r2SCAN run on Cl replacing Ni at a (111) twin boundary in NiSi (MnP-type), 0.88 solute atoms/nm² (remark: not checked against measurements) finished: segregation energy from the same sort of site in bulk NiSi (negative if bound) (most stable site) = -1.81 eV